DFT results

At the HSE06 level, Cs2LiGe3As (R3m) shows a magnetization M of 0.00 Bohr magnetons per atom.
At the r2SCAN+rVV10 level, GaCrSe3 (R3m) (remark: the magnetic order is undecided) shows a magnetization M of 0.60 Bohr magnetons per atom.
According to r²SCAN, the lutetium iridium boride LuIr₄B₄ (P4₂/n) has a magnetization M of 0.00 Bohr magnetons per atom.
According to r2SCANh, Bi₅O₃₆PbPtSc₅Sr₁₂ (P1) has a magnetization M of 0.00 Bohr magnetons per atom.
According to r²SCAN, Ba₂Cu₂O₄SSe₂ (C2) has a magnetization M of 0.00 Bohr magnetons per atom.
According to HSE06+D3, HInO₅Se (P1̄) has a magnetization M of 0.00 Bohr magnetons per atom.
At the r2SCAN+U level, the barium nickel hafnium oxide Ba₁₈NiHf₈O₃₆ (I4/mmm) shows a magnetization M of 0.00 Bohr magnetons per atom.
At the r2SCAN+rVV10 level, AsTe₂Zn₃ (P6₃mc) shows a magnetization M of 0.00 Bohr magnetons per atom.
According to r2SCAN+rVV10, CaO₈S₂Sr (Amm2) has a magnetization M of 0.00 Bohr magnetons per atom.
At the r²SCAN level, the scandium osmium silicide Sc₂OsSi₂ (P4/mbm) shows a magnetization M of 0.00 Bohr magnetons per atom.
According to r2SCANh, La₄O₂₈Rb₄ReTa₇ (Cm) has a magnetization M of 0.00 Bohr magnetons per atom.
According to r2SCAN+rVV10, zinc-blende copper monobromide has a magnetization M of 0.00 Bohr magnetons per atom.